DFT results

## Al3GaN4 (space group P-43m)
DFT-PBEsol results
energy of mixing from GaN and AlN in the F-43m structure: 0.693 meV/atom

## CuAu-ordered GaAlN₂ (space group P4̄m2)
WC results
remark: doubtful: it includes the strain energy of another functional's geometry
energy of mixing from GaN and AlN in the F-43m structure: 0.731 meV/atom

## Ga₃AlN₄ (space group P4̄3m)
DFT-PBEsol results
energy of mixing from GaN and AlN in the F-43m structure: 1.420 meV/atom